DFT results

Calculations on an O atom (bonded to 2 In, 1 Ga and 1 Zn at 1.95 to 2.29 Å) in InGaZnO4 in a low-density amorphous state at 4.75 g/cm³ (quenched structure 4, no defects) with r2SCAN with semicore states (remark: such values missed their lab check; a learned potential made the glass) yield a quadrupole coupling C_Q of ¹⁷O of 3.14 MHz.